Task: estimate the r2SCAN+rVV10 result for La-doped wurtzite ZnO with La on 8.33% of cation sites and charge-compensating vacancies on 4.17% of cation sites (no applied stress, one SQS realization with cell contents Zn42La4O48).
Answer: crystal density 5.844 g cm⁻³, effective polar phonon frequency perpendicular to c 298 cm⁻¹ and effective frequency of polar phonons polarized along c 343 cm⁻¹